DFT results

SrAg2GaGe in I4mm by MACE-MPA-0 (machine-learned potential) => elastic tensor component C44 27.37 GPa, Voigt-Reuss-Hill Poisson ratio ν_VRH 0.313, longitudinal wave speed cL in a polycrystal 3.599 km s⁻¹, transverse sound velocity vt of the polycrystalline aggregate 1.878 km s⁻¹, elastic Debye temperature θD 221.9 K
In₂Ga₄PAs₅ in P3m1 by MACE-MPA-0 (machine-learned potential) => elastic tensor component C44 23.09 GPa, Voigt-Reuss-Hill Poisson ratio ν_VRH 0.298, theoretical Vickers hardness (Hv, empirical model) 4.147 GPa
Cd₄ZnSSe₄ in R3m by PET-MAD-S 1.6 (machine-learned potential) => elastic tensor component C44 15.04 GPa, Voigt-Reuss-Hill Poisson ratio ν_VRH 0.350, longitudinal wave speed cL in a polycrystal 3.760 km s⁻¹, transverse sound velocity vt of the polycrystalline aggregate 1.805 km s⁻¹, elastic Debye temperature θD 201.7 K
Rb3TcO4 in I-42m by MACE-MPA-0 (machine-learned potential) => elastic tensor component C44 7.15 GPa, largest normal-mode wavenumber at the simulation cell's Brillouin-zone center 720.9 cm-1, Voigt-Reuss-Hill Poisson ratio ν_VRH 0.360, longitudinal wave speed cL in a polycrystal 3.151 km s⁻¹, transverse sound velocity vt of the polycrystalline aggregate 1.473 km s⁻¹, elastic Debye temperature θD 175.5 K